{"formula": "BN", "sg": "P-6m2", "xc": "r2SCAN+rVV10", "lattice constant a [Å]": 2.500, "mass density [g/cm3]": 2.340, "average nearest-neighbor distance ⟨dNN⟩ [Å]": 1.444, "average distance from B to its 3 nearest neighbors [Å]": 1.444, "lab value": "a = 2.504, c = 6.661 Å (α, hexagonal); BN (phase not stated): density = 2.3 g/cm³ (pyrolytic)"}
{"formula": "Sc3N2", "sg": "P-3m1", "xc": "r²SCAN", "lattice constant a [Å]": 3.211, "unit-cell parameter c [Å]": 7.921}
{"formula": "Rh2CuAl", "sg": "P4/mmm", "xc": "r²SCAN", "lattice constant a [Å]": 4.177, "unit-cell parameter c [Å]": 2.963}
{"formula": "Ga4As3Sb", "sg": "Pmm2", "case": "Se atom occupying an As lattice site (site 1 of 2), on 1 of 12 sublattice sites", "xc": "r²SCAN", "lattice constant a [Å]": 4.111, "b [Å]": 8.240, "unit-cell parameter c [Å]": 5.794, "average of the 4 shortest interatomic distances from the doping site [Å]": 2.592, "relative variation of the volume per atom [%]": 1.459}
{"formula": "A15 Nb3Sn", "sg": "Pm-3n", "case": "Mo substituting for Sn, 1 in 8", "xc": "r²SCAN", "lattice constant a [Å]": 5.289, "average of the 12 shortest interatomic distances from the doping site [Å]": 2.912, "relative variation of the volume per atom [%]": -0.859}
{"formula": "In2GaAlN4", "sg": "I-4", "case": "Cd atom occupying an In lattice site (site 1 of 2), 25% Cd doping", "xc": "r²SCAN", "lattice constant a [Å]": 4.757, "unit-cell parameter c [Å]": 9.295, "average of the 4 shortest interatomic distances from the doping site [Å]": 2.247, "relative variation of the volume per atom [%]": 0.760}
{"formula": "Cd4Se3Te", "sg": "Pm", "xc": "r²SCAN", "lattice constant a [Å]": 7.206, "b [Å]": 4.416, "unit-cell parameter c [Å]": 7.639}
{"formula": "Hf2S", "sg": "Cmcm", "xc": "r²SCAN", "lattice constant a [Å]": 3.372, "b [Å]": 5.844, "unit-cell parameter c [Å]": 11.72, "mass density [g/cm3]": 11.19, "average nearest-neighbor distance ⟨dNN⟩ [Å]": 2.622, "average distance from Hf to its 3 nearest neighbors [Å]": 2.622, "lab value": "Hf2S (P63/mmc): density = 11 g/cm³ (x-ray)"}
{"formula": "Pd5Au2Zn2", "sg": "C2/m", "xc": "r²SCAN", "lattice constant a [Å]": 11.98, "b [Å]": 4.014, "unit-cell parameter c [Å]": 6.006, "mass density [g/cm3]": 12.88, "average nearest-neighbor distance ⟨dNN⟩ [Å]": 2.659, "β angle of the conventional unit cell [deg]": 109.3}
{"formula": "Sr2MgAu4Ge3", "sg": "C222", "case": "Ga atom occupying a Ge lattice site (4-fold site), on 1 of 9 sublattice sites", "xc": "r²SCAN", "lattice constant a [Å]": 6.315, "b [Å]": 6.326, "unit-cell parameter c [Å]": 10.90, "average of the 4 shortest interatomic distances from the doping site [Å]": 2.666, "relative variation of the volume per atom [%]": 0.148}
{"formula": "ScNi9Ge2", "sg": "P4/mmm", "xc": "r²SCAN", "lattice constant a [Å]": 3.599, "unit-cell parameter c [Å]": 10.62}
{"formula": "orthorhombic La2CuO4", "case": "F atom occupying an O lattice site (6-fold site), on 1 of 16 sublattice sites", "xc": "r²SCAN", "lattice constant a [Å]": 5.324, "b [Å]": 13.09, "unit-cell parameter c [Å]": 5.586, "average of the 2 shortest interatomic distances from the doping site [Å]": 2.009, "relative variation of the volume per atom [%]": 2.100}